Calculated properties

Crystal; Symmetry; Case; Functional; Remark; Result
SrGa4O7; C2/c; Zn substituting for Ga (site 1 of 2), 1 in 8; OFR2; doubtful: it includes the strain energy of another functional's geometry; substitutional energy 3.06 eV
In₂Te₅; P1, triclinic; substitutional C impurity at the In site (site 2 of 2), 1 in 8; SOGGA; doubtful; "total spin moment ms of the cell 0.338 μB; maximum spin magnetic moment on a single atom 0.039 μB"
Ga₂Al₂AsSb₃; Pm, monoclinic; neutral vacant Ga site (site 2 of 4), 32-atom cell, from the pure elements; MACE-MPA-0 (machine-learned potential); -; E_form 1.60 eV
GdGa₂(11-20) slab; P6/mmm, hexagonal; 8.4 Å film; DFT-HSE06; -; "density of electronic states g(E) within roughly 0.2 eV on either side of the Fermi level 0.568 states/eV per atom; DOS spin polarization near EF -8.57 %; maximum spin magnetic moment on a single atom 7.269 μB"